DFT results

Q: What does HISS give for Tc_Si in 4H-silicon carbide (at a hexagonal (h) Si lattice site, total spin moment 1 μB in the 0 charge state and 0 μB in the -1 charge state) (remark: such values missed their lab check)?
A: The relaxation energy (charge 0, from the geometry of charge -1) is 0.28 eV, the Huang Rhys factor (charge 0, from the geometry of charge -1) is 3.6, the effective phonon energy (charge 0, along the 0/-1 configuration coordinate) is 66 meV, the relaxation energy (charge -1, from the geometry of charge 0) is 0.27 eV, the Huang Rhys factor (charge -1, from the geometry of charge 0) is 3.5 and the effective phonon energy (charge -1, along the 0/-1 configuration coordinate) is 65 meV.

Task: estimate the HSE06 hybrid DFT result for Br_O in α-alumina (No. 167) (N↑ − N↓ equivalent to 1 μB at q = +2 and 0 μB at q = +1, higher-lying local minimum at q = +1) (remark: one charge is never the lowest (negative U)).
Answer: mass-weighted displacement ΔQ between the charge states (+2/+1) 1.97 amu^½ Å and largest displacement of an atom between the charge states (+2/+1) 0.18 Å

Task: estimate the r²SCAN+rVV10 result for NEt3 adsorbed on TiN(111), with a full layer of O in the places of the next N, and H on one O in three (coverage 1.08 per nm², intact) (remark: not checked against measurements; an idealized termination; at best metastable, as a reacted form is lower in r2SCAN+rVV10).
Answer: adsorption energy (negative if bound) -0.66 eV

Task: estimate the HSE06 hybrid DFT result for an O dangling bond (backed by one Si) with Cl in place of the O near the interface of SiO2 on Si(001) (d_int = 4.0 Å (in a-SiO2, from interface #1)) (remark: one site in one model; not checked against measurements).
Answer: passivation reaction energy (negative if exothermic) exchanging atoms with Cl2 molecules and O2 molecules (Fermi level at mid-gap of Si) 0.17 eV

Task: estimate the HSE06 ΔSCF on r²SCAN+rVV10 geometries result for a surface Hf atom (bonded to 6 O, and to O of the adsorbate; 1.9 Å below the adsorbate-free surface's top heavy atom) beside reacted acetic acid (split into C2H3O2 (on Hf) and H (on O)) on hydroxylated monoclinic HfO2(-111) slab carrying 2.3 terminal OH groups, 2.3 bridging OH groups and 2.3 H2O molecules per square nanometer of surface (adsorbate coverage of 0.76 per nm²) (remark: its lab check passed, but had no case like this; its calibration, in a metal, may not carry over; other products may be lower; less sure for a transition metal in a compound).
Answer: core-level Hf 4f7/2 binding energy (from the vacuum level of the adsorbate-free surface, calibrated to one measured line) 21.03 eV

Task: estimate the r2SCAN meta-GGA result for an O atom (bonded to 1 In, 1 Ga and 1 Zn; 3.99 Å from the defect) at an O vacancy (charge 0; the missing O was bonded to 2 Ga and 1 Zn; nearest metals In at 2.1 Å, Zn at 2.1 Å, Ga at 2.2 Å, Ga at 2.9 Å and In at 3.2 Å) in amorphous InGaZnO4 (a-InGaZnO4) (remark: not checked against measurements; a learned potential made the glass; with the core hole its sign may differ).
Answer: initial-state O 1s binding-energy shift (relative to its element's mean in the defect-free film) -0.17 eV and initial-state O 1s binding-energy shift (relative to the same atom without the defect) 0.63 eV

Task: estimate the HISS result for F_i in wurtzite gallium nitride (net spin moment: 0 μB for charge +1, 1 μB for charge 0) (remark: a lower electronic state was found; one charge is never the lowest (negative U); one vibration describes it poorly; such values missed their lab check).
Answer: Huang Rhys factor (charge +1, from the geometry of charge 0) 72, effective phonon energy (charge +1, along the +1/0 configuration coordinate) 27 meV and effective phonon energy (charge 0, along the +1/0 configuration coordinate) 37 meV

Q: What does HSE06 hybrid DFT give for Pt_Si in diamond cubic silicon (net spin moment: 0 μB for charge +2, 1 μB for charge +1) (remark: such barriers missed their lab check, and real ones can be far lower)?
A: The Marcus capture barrier (electron capture at charge +2) is 1.80 eV, the classical capture barrier from the configuration-coordinate curves (hole capture at charge +1) is 0.02 eV and the Marcus capture barrier (hole capture at charge +1) is 0.02 eV.

Task: estimate the ωB97M-V//ωB97X-D3(BJ) result for the gas-phase dissociative ionization e⁻ + SbMe3 → SbMe2⁺ + CH3 + 2 e⁻ (remark: not checked against measurements).
Answer: thermochemical threshold energy at 0 K 9.98 eV

Q: What does LAK + defect scattering theory give for oxygen displaced off-center from the ruthenium lattice site in Ru2Si (No. 62) (Ru site, Wyckoff 4c, nearest neighbor Si, dNN = 2.44 Å) (remark: not checked against measurements; another form has nearly the same energy)?
A: The residual resistivity in the dilute limit (averaged over directions) is 55.7 μΩ cm per at.%.

Q: What does ωB97M-V/SMD//B3LYP-D4 give for the third transition state in the aqueous cleavage of the B-N bond of B(OH)2-NHB(NH2)2 (a cluster model of boron nitride) by F⁻ (3 further explicit waters, etchant at 1 mol/L, associative path; at this point: H transfer)?
A: The B-N Wiberg bond order (bond to the leaving group) is 0.52, the intrinsic atomic orbital charge on the central B is 0.92 e and the intrinsic atomic orbital charge on the leaving N is -0.74 e.

Task: estimate the rev-vdW-DF2 result for the fragmentation of surface-bound CHCHCCH into CHCHC and CH adsorbates on NiSi(010) (Ni and Si in the terminating layer, unit cell edges b < a < c) (remark: a much lower path may exist).
Answer: C-C distance in the transition state (breaking bond) 2.04 Å, magnitude of the transition state's imaginary frequency (rigid slab) 272 cm-1, net Bader charge on the adsorbate in the transition state -2.75 e and zero-point correction to the forward barrier -0.08 eV

Task: estimate the ωB97M-V//PBE0-D3(BJ) result for the gas-phase reaction Zr(OMe)4(NHMe2) → Zr(OMe)4 + HNMe2 (remark: not checked against measurements).
Answer: bond dissociation enthalpy at 298 K 70.1 kJ/mol, Gibbs energy of reaction at 298 K and 1 bar 27 kJ/mol, Gibbs energy of reaction at 500 K and 1 bar -4 kJ/mol and Gibbs energy of reaction at 700 K and 1 bar -34 kJ/mol

Task: estimate the scalar-relativistic PBE0 result for the isolated neutral Al–Y diatomic system (lowest-energy electronic solution found, head-on encounter, energy as ECM) (remark: not checked against measurements).
Answer: distance of closest approach (at 1 eV) 2.077 Å, distance of closest approach (at 3 eV) 1.896 Å, distance of closest approach (at 10 eV) 1.600 Å, distance of closest approach (at 30 eV) 1.323 Å, distance of closest approach (at 100 eV) 1.017 Å and distance of closest approach (at 300 eV) 0.734 Å

Q: What does HSE06 ΔSCF give for an O atom (bonded to 1 Al at 1.87 Å and 2 Ga at 1.96 to 2.01 Å; 0.1 Å from the defect's centre; 1.5 Å into the Al0.25Ga0.75N from the interface at the Ga face (0001) of Al0.25Ga0.75N) at an N vacancy (charge +1; 1.5 Å into the Al0.25Ga0.75N from the interface at the Ga face (0001) of Al0.25Ga0.75N) in a stack of Al2O3 on (0001)-oriented Al0.25Ga0.75N (remark: atoms' shifts narrowly missed their lab check; one small model of the interface; the glass has partly ordered; includes a wider rearrangement of the stack; atoms move off their sites)?
A: The core-level O 1s binding-energy shift (relative to the same atom without the defect) is 0.43 eV.

Task: estimate the ωB97M-V//PBE0-D3(BJ) result for gaseous Ni(nacnac)2 (nacnac: N,N'-dimethyl-2,4-pentanediiminato).
Answer: energy of the broken-symmetry singlet relative to the triplet 35.9 kJ/mol

Task: estimate the optB88-vdW//rev-vdW-DF2 result for the CH3N(CH3)CHC(CH3)O* → CH3N(CH)CH3* + CH3CO* step on the Ni-terminated (100) facet of δ-Ni2Si, indexed with b < a < c (remark: not checked against measurements).
Answer: reaction energy (each species adsorbed separately) 0.61 eV

Q: What does PBE0-D3(BJ)//ωB97X-D3(BJ) give for the gas-phase dissociative ionization e⁻ + SiCl3(StBu) → SiCl3 + StBu⁺ (rearranged) + 2 e⁻ (remark: not checked against measurements)?
A: The thermochemical threshold energy at 0 K is 9.93 eV.

Q: What does scalar-relativistic LDA give for the isolated neutral O–K diatomic system (lowest-energy electronic solution found, vs. two non-interacting atoms) (remark: not checked against measurements)?
A: The interaction energy (1.4 Å apart) is 1.188 eV, the interaction energy (1.5 Å apart) is -0.523 eV, the interaction energy (1.6 Å apart) is -1.751 eV and the interaction energy (1.8 Å apart) is -3.141 eV.

Task: estimate the PBE0-D3(BJ)//ωB97X-D3(BJ) result for gaseous SiFBr3 (name: tribromofluorosilane).
Answer: vertical ionization energy 10.57 eV and adiabatic ionization energy 10.41 eV

Q: What does HSE06+rVV10 on r²SCAN+rVV10 geometries give for one Y atom on free-standing monolayer 1H-MoS2 with two neighbouring empty S columns (remark: the same calculation in r2SCAN+rVV10 missed its lab check; a lower state that displaces an atom of the sheet isn't counted)?
A: The binding energy (at its deepest site, against the free atom, positive if bound) is 6.56 eV and the energy relative to an adatom on the pristine sheet (at its deepest site) is -3.97 eV.

Task: estimate the rev-vdW-DF2//r²SCAN+rVV10 result for the etch step (*N)2ZrF2 + HCl(g) → (*N)ZrClF2 + *NH (HCl breaking the Zr-N back bond; once the site has reacted with 1 HF; Zr in place of the reacting Si atom; the site also has a dative bond to *NH; the site also has a dative bond to *NH2) on β-Si3N4(0001) with 6.0 NH2 and 6.0 NH per nm² (1.50 nm² cell) (remark: not checked against measurements; other bonds change too).
Answer: reaction energy (from the separated reactants to the product, at the best site found) -1.12 eV

Q: What does B2GP-PLYP-D3(BJ)//ωB97X-D3(BJ) give for dissociative electron attachment to gas-phase TaO(OH)3 forming OH⁻ and TaO(OH)2 (remark: not checked against measurements)?
A: The thermochemical threshold energy at 0 K is 3.79 eV.

Task: estimate the r²SCAN+rVV10 result for the NH3/cubic TaN(100) adsorption system (bare surface, distorted) (intact molecule, surface coverage 0.65 nm^-2) (remark: the thin slab distorts; the surface is metastable, as it has a lower form).
Answer: deformation energy of the surface 0.09 eV, deformation energy of the adsorbate 0.01 eV, interaction energy of the deformed adsorbate and surface -1.50 eV, nonlocal dispersion term of the adsorption energy -0.19 eV, zero-point energy change on adsorption 0.11 eV and highest harmonic wavenumber of the adsorbate 3528 cm-1